First-principles data

We ran r²SCAN on a near-interface Si dangling-bond defect backed by one Si and two O in SiO2 on Si(001) (model 2) (0.9 Å into the amorphous SiO2 from interface 1, total charge 0, reaction: Si• + HCl → Si-Cl + H) (remark: one path at one site in one model; not checked against measurements) and found that its energy of the initial state with respect to the neutral dangling bond plus free HCl is -0.15 eV, its formation energy of the final state from the neutral dangling bond and gas-phase HCl is 0.08 eV and its energy of the separated products relative to the separated reactants is 0.16 eV.
When the •Si≡N3 defect near the interface of Si3N4 on polar-face Al0.25Ga0.75N (1.0 Å into the amorphous Si3N4 from interface 2, the N face, (000-1), of Al0.25Ga0.75N against Si3N4, total charge 0, reaction: among the atoms of Si• + HCl, a step that breaks N-Si and Si-H and forms N-H and Si-Cl) is calculated with HISS (remark: one path at one site in one model; the dangling bond's spin starts on another atom; not checked against measurements), the energy of the initial state with respect to the neutral dangling bond plus free HCl is 0.10 eV and the energy of the separated products relative to the separated reactants is 0.59 eV.
We ran HSE on an As dangling bond with one As, one Ga and one In back-bond near the Al2O3/As-terminated In0.5Ga0.5As(001) interface (1.4 Å into the In0.5Ga0.5As from interface 2, the lower As-terminated (001) face of In0.5Ga0.5As against Al2O3, total charge 0, reaction: among the atoms of As• + HCl, a step that breaks As-H and forms As-H) (remark: one path at one site in one model; the dangling bond's spin starts on another atom; not checked against measurements) and found that its energy of the initial state with respect to the neutral dangling bond plus free HCl is -0.71 eV, its formation energy of the final state from the neutral dangling bond and gas-phase HCl is -0.77 eV and its energy of the separated products relative to the separated reactants is 1.98 eV.
We ran r²SCAN on three-coordinated Si defect (2 × N, 1 × O neighbors) near the interface of Si(001) with Si4O5N2 (1.9 Å into the amorphous Si4O5N2 from interface 1, total charge 0, reaction: Si• + HCl → Si-Cl + H) (remark: one path at one site in one model; an end point may not be fully relaxed; not checked against measurements) and found that its energy of the initial state with respect to the neutral dangling bond plus free HCl is -0.27 eV, its apparent activation energy relative to the separated neutral dangling bond and gas-phase HCl is 0.58 eV, its formation energy of the final state from the neutral dangling bond and gas-phase HCl is 0.08 eV and its energy of the separated products relative to the separated reactants is 0.14 eV.
We ran LC-ωPBE on a Si dangling bond (backed by two Si and one Ge, a model of the Pb1 centre) near the interface of SiO2 on Si0.75Ge0.25(001) strained to Si (1.0 Å into the Si0.75Ge0.25 from interface 1, total charge 0, reaction: Si• + HCl → Si-Cl + H) (remark: one path at one site in one model; not checked against measurements) and found that its energy of the initial state with respect to the neutral dangling bond plus free HCl is 0.22 eV, its formation energy of the final state from the neutral dangling bond and gas-phase HCl is 1.43 eV and its energy of the separated products relative to the separated reactants is 1.40 eV.